DFT results

Task: estimate the DFT-HSE06 result for C12H16Cl3Cu3N4 (P-1, #2).
Answer: theoretical direct band gap 2.52 eV and theoretical E_g^SOC 2.50 eV

Q: What does DFT-r2SCAN give for Ni2Y3B2N3 (I4/mmm, #139)?
A: The magnitude of the B quadrupole coupling constant is 1.47 MHz and the B NQR frequency ν_NQR (highest line) is 0.737 MHz.

Task: estimate the r²SCAN+rVV10 result for PaCaK2S4 (P2/m, #10).
Answer: formation energy relative to the convex hull 4 meV/atom, atomisation energy per atom 4.87 eV atom⁻¹, crystal density 3.73 g/cc and spin-orbit-corrected formation energy per atom -1.969 eV atom⁻¹

Q: What does DFT-r2SCAN give for Al2Ca2SiO7 (P21, #4)?
A: The effective mass of electrons is 0.48 m₀.

Q: What does DFT-r2SCAN give for RuMn3V4 (Pmmm, #47)?
A: The elastic constant C11 is 252 GPa, the elastic constant C12 is 55.4 GPa, the elastic constant C13 is 51.6 GPa, the elastic constant C22 is 227 GPa, the elastic constant C23 is 45.6 GPa and the elastic constant C33 is 225 GPa.

Q: What does r²SCAN+U give for RuPtCoO6 (P-31c, #163)?
A: The magnitude of the Ru quadrupole coupling constant is 43.6 MHz, the Ru NQR frequency ν_NQR (highest line) is 13.1 MHz, the O-site V_zz is -7.78 ×10²¹ V/m², the quadrupole asymmetry parameter for oxygen is 0.90, the magnitude of the O quadrupole coupling constant is 4.81 MHz and the O NQR frequency ν_NQR (highest line) is 1.29 MHz.

Task: estimate the DFT-r2SCAN result for CaGe2NbO7 (C2, #5).
Answer: saturation magnetization 0.081 T

Q: What does r²SCAN+rVV10 give for C16H34Cu2N8O2PtS4 (P-1, #2)?
A: The magnitude of the Cu spin magnetic moment with spin-orbit coupling is 0.64 μ_B and the total spin magnetic moment with spin-orbit coupling is 2.00 μB per formula unit.

Task: estimate the DFT-r2SCAN result for Mn2Sc2Si2C (C2/m, #12).
Answer: elastic constant C44 122 GPa, elastic constant C55 84.7 GPa, elastic constant C66 88.8 GPa, elastic constant C15 24.4 GPa, elastic constant C25 -0.2 GPa and elastic constant C35 2.5 GPa

Task: estimate the DFT-r2SCAN result for AgCs2F5 (P4/mmm, #123).
Answer: first-neighbor distance r(Ag–F) 2.00 Å and first-neighbor distance r(Cs–F) 3.17 Å

Task: estimate the DFT-HSE06 result for cubic Hf3N4 (I-43d).
Answer: theoretical direct band gap 1.95 eV, theoretical E_g^SOC 1.83 eV and theoretical SOC-corrected minimum direct gap 1.83 eV
As measured, it has a band gap of 1.8 eV (cubic Th3P4 type, nearly direct; spectroscopy combined with theory, soft X-ray spectroscopy) and a band gap of 1.8 eV (cubic (c-Hf3N4)).

Q: What does DFT-r2SCAN give for perovskite GaYO3?
A: The electron occupation of the 2p subshell per oxygen atom is 5.0 and the mean energy of the filled oxygen 2p states measured from the valence band edge is -1.69 eV.

Q: What does r²SCAN+U give for quadruple perovskite Fe4Cu3DyO12 (Im-3, #204) (remark: 4f levels left out)?
A: The formation energy relative to the convex hull is 46 meV/atom, the crystal density is 6.39 g/cc and the net magnetisation without the 4f contribution is 0.00 μB per formula unit.

Q: What does r²SCAN+U give for FeSrF5 (P21/c, #14)?
A: The formation energy is -3.3 eV atom⁻¹.

Q: What does DFT-r2SCAN give for Zn5Al2 (P4/mbm)?
A: The plasma frequency is 7.44 eV, the rms band velocity at the Fermi level is 10.5 ×10⁵ m/s, the ρλ is 10.3 ×10⁻¹⁶ Ω m², the minimum plasma energy ħω_p is 6.26 eV, the maximum Drude plasma frequency is 9.37 eV and the product of resistivity and electron mean free path along the most favourable axis is 7.40 ×10⁻¹⁶ Ω m².

Task: estimate the DFT-r2SCAN result for MoVTi2 (Fm-3m, #225).
Answer: average Bader volume of Ti 11.5 Å³, average Bader volume of V 15.6 Å³ and average Bader volume of Mo 25.0 Å³